Within DFT-HSE06, Co_{Ti} in rutile TiO2 in P42/mnm (charge -1, spin 2, about D2h symmetry, nucleus: Ti with 6 O at 1.90 to 1.99 Å, 2.93 Å from the atom with the most spin, mean of 2 alike) (remark: not checked against measurements; the ground state is unsure; the sign means little, as η is near 1) is found to have a quadrupole coupling constant eQV_zz/h for titanium-47 of 17.6 MHz and a η_Q of 0.92.